{"formula": "tetragonal LaZnPO", "sg": "No. 129", "case": "fluorine-for-oxygen substitution (F_O), Δμ at the growth limit of lowest defect ΔH_f", "xc": "r²SCAN with HSE06 band edges", "remark": "further charges may be stable", "defect formation enthalpy with the Fermi energy at midgap [eV]": -0.54}
{"formula": "hexagonal Ca3SbBO3", "sg": "No. 194", "case": "missing boron atom (V_B), Δμ at the growth limit of lowest defect ΔH_f", "xc": "r²SCAN with HSE06 band edges", "remark": "further charges may be stable", "defect formation enthalpy with the Fermi energy at midgap [eV]": 5.45}
{"formula": "MgHgSn2As4", "sg": "I-4", "case": "Mg on Sn's site, site 2d at 0 0.5 0.75, in the growth that favours it most", "xc": "r²SCAN+rVV10 with HSE06 band edges", "remark": "further charges may be stable", "defect formation enthalpy with the Fermi energy at midgap [eV]": 1.80}
{"formula": "tetragonal ordered CuIn0.5Al0.5Te2", "sg": "No. 121", "case": "silicon-for-aluminum substitution (Si_Al), Δμ at the growth limit of lowest defect ΔH_f", "xc": "r²SCAN+rVV10 with HSE06 band edges", "defect formation enthalpy with the Fermi energy at midgap [eV]": 0.65}
{"formula": "monoclinic Ta2O3(TeO3)2", "sg": "No. 14", "case": "chlorine-for-oxygen substitution (Cl_O), at (0.28, 0.07, 0.91), Wyckoff 4e, for the growth condition that minimizes the defect's E_f", "xc": "r²SCAN with HSE06 band edges", "remark": "further charges may be stable", "defect formation enthalpy with the Fermi energy at midgap [eV]": 0.38}
{"formula": "orthorhombic AlF3", "sg": "No. 63", "case": "missing fluorine atom (V_F), Wyckoff position 8g (0.22, 0.73, 0.25), chemical potential limit giving the lowest defect formation energy", "xc": "r²SCAN with HSE06 band edges", "defect formation enthalpy with the Fermi energy at midgap [eV]": 0.00}
{"formula": "YAG (Y3Al5O12)", "sg": "No. 230", "case": "missing oxygen atom (V_O), Δμ at the growth limit of lowest defect ΔH_f", "xc": "r²SCAN with HSE06 band edges", "remark": "further charges may be stable", "defect formation enthalpy with the Fermi energy at midgap [eV]": 0.13}
{"formula": "PtN2S2", "sg": "C2/m", "case": "Si on N's site, in equilibrium with the phases into which the crystal would decompose", "xc": "r²SCAN+rVV10 with HSE06 band edges", "defect formation enthalpy with the Fermi energy at midgap [eV]": 5.67}
{"formula": "triclinic C6H5K2NaO7", "sg": "No. 2", "case": "missing oxygen atom (V_O), Wyckoff 2i, x = 0.41, y = 0.09, z = 0.2, at equilibrium with the decomposition phases", "xc": "r²SCAN+rVV10 with HSE06 band edges", "remark": "further charges may be stable", "defect formation enthalpy with the Fermi energy at midgap [eV]": -0.04}
{"formula": "AgGaP2Se6", "sg": "P-31c", "case": "Sb on Se's site, in the growth that favours it most", "xc": "r²SCAN+rVV10 with HSE06 band edges", "defect formation enthalpy with the Fermi energy at midgap [eV]": 1.60}
{"formula": "forsterite (Mg2SiO4)", "sg": "No. 62", "case": "missing magnesium atom (V_Mg), Wyckoff 4a (0, 0, 0), at the chemical potential limit that most favors the defect", "xc": "r²SCAN with HSE06 band edges", "remark": "further charges may be stable", "defect formation enthalpy with the Fermi energy at midgap [eV]": 1.43}
{"formula": "K3Ag3As2", "sg": "R-3m", "case": "O on As's site, in the growth that favours it most", "xc": "r²SCAN+rVV10 with HSE06 band edges", "defect formation enthalpy with the Fermi energy at midgap [eV]": 2.04}